DFT results

| crystal | space group | case | measured | method | remark | result |
|---|---|---|---|---|---|---|
| MoP | P-6m2 | -3% biaxial strain in the (10-10) plane | - | r2SCAN meta-GGA | - | N(E) within ~0.2 eV of EF 0.386 states/eV per atom; average electron speed at the Fermi level 6.251 10⁵ m/s; E_strained − E_unstrained 41.49 meV/atom; mean in-plane stress σ∥ (positive = tensile) -15.65 GPa |
| NiSi2 | Fm-3m | -3% uniaxial strain along [001] | - | DFT (PBE) | - | lowest zone-center optical phonon frequency (negative if imaginary) 297.8 cm^-1 |
| ordered PbS0.2Se0.8 | Immm | +1.2% uniaxial strain along [001] | - | GFN1-xTB (tight binding) | - | E_strained − E_unstrained 0.736 meV/atom; tension-positive uniaxial stress 0.759 GPa |
| Zn2InGa3O8 | R-3m | - | - | MACE-MPA-0 (machine-learned potential) | - | Hill shear modulus 69.00 GPa; VRH Young's modulus 180.8 GPa; elastic stiffness coefficient c11 262.3 GPa; elastic stiffness coefficient c12 114.9 GPa; elastic stiffness coefficient c13 97.30 GPa; elastic stiffness coefficient c33 285.7 GPa |
| NaCoInF6 | P321 | - | - | PBE+U | - | magnetic moment per atom 0.3 μB/atom |
| ordered ReS1.5Se0.5 | P3m1 | - | - | SCAN | - | magnetic moment per atom 0.0 μB/atom |
| ordered In0.5Ga0.5S | R3m | - | - | PBE+D3(BJ) | - | elastic stiffness coefficient c13 11.72 GPa; elastic stiffness coefficient c33 37.20 GPa; elastic stiffness coefficient c44 11.79 GPa; Poisson's ratio (Voigt–Reuss–Hill average) 0.241 |
| Hg3STe2 | P3m1 | - | - | DFT (PBEsol) | - | lowest zone-center optical phonon frequency (negative if imaginary) 17.51 cm^-1 |
| Dy2Co3Cu9Si7 | P-6 | - | - | DFT (PBE) | - | V/N 14 Å³/atom |
| Cd5MgS2Se4 | P3m1 | - | - | r2SCAN+D3(BJ) | - | electron effective mass m* 0.14 m_e |
| GaN | - | -1.5% uniaxial strain along [0001] | unstrained GaN (P63mc): band gap = 3.4 eV (bulk) | GW (G₀W₀@PBE) | - | calculated band gap Eg 3.2 eV |
| YScGaN3 | P3m1 | -3.6% biaxial strain in the (0001) plane | - | DFT (PBEsol) | - | static dielectric constant 45 |
| 1T-HfSe2 | P-3m1 | -3% biaxial strain in the (0001) plane | - | PBE+D3(BJ) | without LO-TO splitting | highest optical phonon frequency at Γ 232 cm^-1 |
| PtS2 | - | freestanding sheet | - | DFT (PBEsol) | - | electron affinity 4.6 eV |
| Pd3Co3Si2Ge | Pm | +2.25% shear strain between [001] and [010] | - | optB88-vdW | - | magnetic moment per atom 0.2 μB/atom |
| Li2SnMoO6 | R-3 | -1.5% biaxial strain in the (0001) plane | - | PET-OMAD-S (machine-learned potential) | - | V/N 10 Å³/atom |
| ZrS2 | P-3m1 | -0.75% biaxial strain in the (0001) plane | - | PBE+D3(BJ) | - | V/N 22 Å³/atom |
| Li3CuB4C4 | P2/m | -1.5% uniaxial strain along [001] | - | DFT (PBE) | - | E_strained − E_unstrained 0.524 meV/atom; tension-positive uniaxial stress -1.195 GPa |
| NiAl7 | I4/mmm | +1.2% biaxial strain in the (001) plane | - | DFT (PBEsol) | - | calculated band gap Eg 0.0 eV |
| NiPd2Zn | P4/mmm | on the lattice of NiCu2Zn | - | r2SCAN meta-GGA | - | N(E) within ~0.2 eV of EF 0.634 states/eV per atom; average electron speed at the Fermi level 4.323 10⁵ m/s; spin polarisation in the vicinity of the Fermi level -35.60 %; largest on-site spin moment 0.608 μB |
| Ge3SSe5 | - | freestanding sheet | - | DFT-LDA | - | average nearest-neighbor distance 2.481 Å; height difference Δz between the highest and lowest atoms 3.038 Å; a-axis length 3.492 Å; length of lattice vector b 18.26 Å; mean bond length between the Ge site and its 6 nearest neighbours 2.510 Å |
| Mn3Co3Ni4 | P4mm | - | - | DFT (PBE) | - | calculated band gap Eg 0.0 eV |
| ordered Si0.5Ge0.25Sn0.25 | Pmm2 | - | - | GFN1-xTB (tight binding) | - | lowest zone-center optical phonon frequency (negative if imaginary) 57.24 cm^-1 |
| ErFeNiSn3 | I4/mmm | - | - | DFT (PBE) | - | E_f -0.2 eV/atom |
| Cs2Rb4Co2O5 | P4_2/mnm | - | - | PBE+U | - | E_f -1.4 eV/atom |
| TaWNi6 | P-6m2 | -2.4% biaxial strain in the (0001) plane | - | r2SCAN meta-GGA | doubtful | E_strained − E_unstrained 23.92 meV/atom |
| MgZnO2 | Pmc21 | on the lattice of CdZnO2 | - | SevenNet-l3i5 (machine-learned potential) | - | bulk modulus B0 54 GPa |
| HfW2MoN4 | P-3m1 | - | - | MACE-MPA-0 (machine-learned potential) | - | bulk modulus B0 355 GPa |
| Mg3CdZn2Se6 | P3m1 | - | - | r2SCAN meta-GGA | - | electron effective mass m* 0.16 m_e |
| TaNbN2 | P3m1 | - | - | PET-OMAD-S (machine-learned potential) | - | E_f -1.1 eV/atom |
| WMoS2Te2 | P-6m2 | +1.6% biaxial strain in the (10-10) plane | - | HSE06 hybrid DFT | doubtful: the step to a band edge, which was taken from another method's bands, may not hold here | calculated band gap Eg 0.0 eV |
| FePd | C2/m | - | - | PET-OMat-S (machine-learned potential) | - | lowest zone-center optical phonon frequency (negative if imaginary) 102.4 cm^-1 |